Computed values

When a Ga atom (bonded to 4 O; to 5 O without the defect; 2.30 Å from the defect) at an O vacancy with one H 4.3 Å away (charge +1; as H on metal; the missing O was bonded to 1 In and 2 Ga; the metals nearest to the vacant site are Ga at 1.9 Å, In at 2.0 Å, Ga at 2.3 Å, In at 2.9 Å and Ga at 3.5 Å) in amorphous In-Ga-O with In:Ga = 1:2 is calculated with HSE06 on r2SCAN geometries (remark: such values missed their lab check; a learned potential made the glass), the quadrupole coupling C_Q of ⁷¹Ga is 30.5 MHz.

We ran DFT-r2SCAN on As on Si's site next to interstitial H in 4H-SiC (P63mc) (on the quasi-cubic site of Si, net spin 0 μB at charge +2 and 1 μB at charge +1, in a metastable form at charge +2) (remark: one charge is never the lowest (negative U); the pair isn't bound at some charges; such values missed their lab check) and found that its relaxation energy (charge +2, from the geometry of charge +1) is 1.24 eV.

When interstitial S in Ta (P42/mnm) (most stable site, S next to 7 Ta) is calculated with DFT-r2SCAN (remark: rough, from a coarse k-mesh), the relaxation volume is 15.3 Å³.

We ran HSE06 on r2SCAN geometries on a Ga atom (bonded to 4 O at 1.81 to 1.88 Å) in amorphous In-Ga-O with In:Ga = 1:5 (quenched structure 4, no defects) (remark: such values missed their lab check; a learned potential made the glass) and found that its quadrupole coupling C_Q of ⁷¹Ga is 23.4 MHz.

When the second intermediate in the aqueous cleavage of the Si-Si bond of SiH3-SiH3 (a cluster model of silicon) by HF2⁻ (4 further explicit waters, etchant at 1 mol/L, associative path; at this point: with the bond broken and a new group on the center) is calculated with ωB97M-V/SMD//B3LYP-D4, the Si-Si Wiberg bond order (bond to the leaving group) is 0.06, the intrinsic atomic orbital charge on the central Si is 1.03 e, the intrinsic atomic orbital charge on the leaving Si is -0.22 e and the Si-F Wiberg bond order (new bond) is 0.56.

When Al on Zr's site next to interstitial H in HfZrO4 (Pc) (net spin 1 μB at charge -1 and 0 μB at charge -2, in a metastable form at charge -2) is calculated with DD-r2SCAN (remark: one charge is never the lowest (negative U); from an extrapolated curve; such barriers missed their lab check, and real ones can be far lower), the Marcus capture barrier (electron capture at charge -1) is 0.09 eV.

We ran r2SCAN+rVV10 on one He atom on free-standing monolayer 1H-MoSe2 with one Se vacancy in the upper face (remark: r2SCAN+rVV10 missed its lab check on the few such cases measured) and found that its energy relative to the free gas (at the transition state for passing through) is 4.58 eV, its adsorption energy (in its physisorption well on the upper side, negative if bound) is -0.020 eV and its barrier to pass through the sheet from its physisorption well on the upper side is 4.60 eV.

When the reaction Al-O-H* + SiMe3(NMe2) → Al-O-SiMe3* + HNMe2 (next cycle's ligand exchange; following O-H* + AlMe3 → O-AlMe2* + CH4 and then O-AlMe2* + H2O → O-AlMe(OH)* + CH4 and then O-AlMe(OH)* + H2O → O-Al(OH)2* + CH4; the grafted Al is bonded to one O and one OH of the surface) on α-cristobalite SiO$_{2}$(101) with a single-silanol density of 4.9 nm⁻² (calculated in a cell of 1.63 square nanometers) is calculated with HSE06-D3(BJ)//r2SCAN+rVV10 (remark: the saddle covers only a later part of the step; the starting surface has a lower form), the calculated gap of the thin slab with its surface states (at the transition state) is 4.69 eV.